Computed values

Calculations on Cd₅AgIn₂ (I4/mmm) with DFT (PBEsol) yield a density of states within about 0.4 eV of the Fermi energy of 0.338 states/eV per atom.